compound  system  functional  remark  result
reaction Ru(hfac)2(CO)* → Ru(hfac)(CO)* + hfac* on Ru(0001)  hfac: hexafluoroacetylacetonate  harmonic transition-state theory on r2SCAN+rVV10//rev-vdW-DF2  the same calculation in rev-vdW-DF2 missed its lab check on barriers; the saddle has no imaginary mode on a rigid slab  decadic logarithm of the forward rate coefficient in s⁻¹ at 200 °C 1.7; decadic logarithm of the forward rate coefficient in s⁻¹ at 300 °C 3.8; decadic logarithm of the forward rate coefficient in s⁻¹ at 400 °C 5.2; log10 of the site-normalized backward rate constant in s⁻¹ at unit coverages, 300 °C 3.7
SiCl₂N(CH₃)₂ on the silicon-terminated IrSi(011) surface, Miller index referred to axes b < a < c  -  optB88-vdW//rev-vdW-DF2  the same calculation in rev-vdW-DF2 missed its lab check  formation energy with gas-phase CH₄, NH₃, SiH₄, HCl and H₂ molecules as reference -2.76 eV
Si₂ adspecies on the Si termination of NiSi₂(111)  -  RPBE//rev-vdW-DF2  the same calculation in rev-vdW-DF2 missed its lab check; an adsorbate's atoms are at most weakly bonded to each other; some starts fell apart, so it may be short-lived  formation energy referenced to gas-phase SiH₄ and H₂ 0.89 eV
clean CoSi₂(111) terminated by a Si-Co-Si trilayer  reaction MoO2Cl2 → MoO2Cl* + Cl*, 1.10 nm² surface unit cell, gas-phase pressure of 10 Pa  transition-state theory on optB88-vdW//r2SCAN+rVV10  r2SCAN+rVV10 missed its lab check on sticking probabilities; a higher saddle may lie on the way; other bonds change too; the adsorbed molecule has a nearly broken bond  Arrhenius activation energy of the reaction from the adsorbed state at 250 °C 0.25 eV; log10(k/s⁻¹) from the adsorbed state at 250 °C 10.2; log10 of the forward rate per site in s⁻¹ at 250 °C, ignoring the reverse reaction 4.2
reaction Hf(N(CH3)2)(Cp)* → Hf(Cp)* + N(CH3)2* on Si-terminated HfSi(210) (axes b < c < a)  -  harmonic transition-state theory on RPBE//rev-vdW-DF2  -  decadic logarithm of the forward rate coefficient in s⁻¹ at 200 °C -1.5; decadic logarithm of the forward rate coefficient in s⁻¹ at 300 °C 1.1; decadic logarithm of the forward rate coefficient in s⁻¹ at 400 °C 3.0; log10 of the site-normalized backward rate constant in s⁻¹ at unit coverages, 300 °C 6.1
gas-phase dissociation 4-MeC6H4NH2 → C6H6N (SMILES Nc1cc[c]cc1) + CH3  parent molecule: 4-methylaniline  CCSD(T)//ωB97X-D3(BJ)  not checked against measurements  D_0 4.41 eV
isolated slab with 5 metal-atom layers built from bulk ferroelectric Pca21 HfO₂ in the (111) orientation  polar axis c, with 1 × (O²⁻ added on the positive face and O²⁻ taken off on the negative face) per 45 Å² cell  r2SCAN+rVV10  not checked against measurements  avg. O bond length (O CN = 2, positive polar face) 1.98 Å; mean QTAIM charge of O with 2 nearest-neighbour cations at the polarisation's positive face -1.26 e; avg. O bond length (O CN = 3, positive polar face) 2.17 Å; mean QTAIM charge of O with 3 nearest-neighbour cations at the polarisation's positive face -1.33 e; avg. O bond length (O CN = 4, positive polar face) 2.18 Å; mean QTAIM charge of O with 4 nearest-neighbour cations at the polarisation's positive face -1.34 e
ligand redistribution RhCl(PF₃)₂(g) + Si₂H₆(g) → RhH(PF₃)₂(g) + SiH₃SiH₂Cl(g)  -  CCSD(T)//ωB97X-D3(BJ)  not checked against measurements  molar reaction enthalpy Δ_rH at T = 298 K 16.9 kJ mol⁻¹